Computed values

| Compound | Space group | Case | Method | Result |
|---|---|---|---|---|
| rhombohedral ZnSiO₃ | R32 | under uniaxial strain of +3.6% in the [0001] direction, other dimensions fixed | DFT (PBE) | energy relative to the unstrained structure 13.88 meV atom⁻¹; longitudinal stress in uniaxial tension (+) or compression (−) 13.69 GPa |
| rhombohedral Zn₇S₄Se₃ | R3m | under biaxial strain of +1.5% in the (0001) plane, other dimensions fixed | Stillinger-Weber (force field) | energy relative to the unstrained structure 5.375 meV atom⁻¹; avg. in-plane stress (+ = tension) 2.646 GPa |
| MoPt2-type VPt₂ | Immm | under biaxial strain of +2.4% in the (100) plane | PET-OMat-S (machine-learned potential) | energy relative to the unstrained structure 22.33 meV atom⁻¹; avg. in-plane stress (+ = tension) 9.924 GPa |
| rhombohedral Li₂TaNbO₆ | R3 | under biaxial strain of -1.5% in the (0001) plane | MACE-MPA-0 (machine-learned potential) | energy relative to the unstrained structure 3.401 meV atom⁻¹; avg. in-plane stress (+ = tension) -3.416 GPa |